r²SCAN ΔSCF gives H_i–Mo_W in 2H-tungsten(IV) selenide (2H polytype, at the measured lattice, charge +1, atom: W with 1 H at 1.91 Å and 6 Se at 2.52 to 2.55 Å, 1.9 Å from the defect) (remark: such values missed their lab check, which had only other elements) a W 4f core-electron binding energy shift (ΔCEBE) relative to the pristine lattice of 0.73 eV, an initial-state contribution to the W 4f core-level shift relative to the perfect crystal of 0.70 eV and a screening contribution to the W 4f binding-energy shift with respect to the pristine crystal of 0.03 eV.